1. rutile-type WO₂: PET-OMAD-S (machine-learned potential) incompressibility 285 GPa
2. FeMoPAs (space group No. 156): MACE-MPA-0 (machine-learned potential) incompressibility 186 GPa